At the HSE06 level, MoInO4 (Cmmm, orthorhombic) (remark: doubtful: differences from other cells or methods may come from unequal k-meshes, smearings or other settings) shows a maximum local spin moment of 0.621 μ_B.

According to HSE06, AgCuIn2Te4 (I-4) has a volume of 32.3 Å³/atom.

According to PET-OMat-S (machine-learned potential), Li2PbGeSe4 (I-42m) (remark: without LO-TO splitting) has an ω_max(Γ) of 342 cm-1.

At the HSE06 level, LaAgTe (P4/nmm, tetragonal) (under uniaxial strain of +1.5% in the [100] direction) shows a volume of 29.9 Å³/atom.

According to PBEsol, Y2Pt2Cu (Immm) has a polycrystalline shear wave velocity of 1.832 km s⁻¹ and a Debye temperature from elastic constants of 228.1 K.

According to PBEsol, Mo2WAl (Fm-3m) (on the lattice of Ti2WAl) has a density of electronic states g(E) within roughly 0.2 eV on either side of the Fermi level of 0.877 states/eV per atom, a Fermi velocity averaged over the Fermi surface of 4.262 10⁵ m/s, a free-carrier plasma energy averaged over all directions of 5.626 eV and a direction-averaged ρλ of 7.744 10⁻¹⁶ Ω m².

According to PBEsol, LuAlTa2O8 (P2/m, monoclinic) (remark: doubtful) has an electron effective mass m* of 0.88 mₑ.

According to PBEsol, YHfPtPd (F-43m, cubic) (remark: without LO-TO splitting) has an ω_max(Γ) of 180 cm-1.

According to TASK, InGaAl3N5 (R3m) (+3% biaxial strain in the (0001) plane, other dimensions held) has a calculated electronic band gap of 2.30 eV.

At the HSE06 level, AlB4N5 (I-4m2, tetragonal) (under uniaxial strain of -2% in the [110] direction) shows a calculated electronic band gap of 4.40 eV.

At the DD-r2SCANH level, MgZnSSe (P6_3mc, hexagonal) (at 1 GPa) shows a calculated lowest direct band-gap energy E_dir of 3.752 eV.

At the r2SCAN+D3(BJ)-ATM level, BeZnTeSe (Pmc21) (remark: doubtful: it includes the strain energy of another functional's geometry) shows a mixing energy relative to BeZnTe2 and BeZnSe2 in the Pmc21 structure of 41.35 meV atom⁻¹.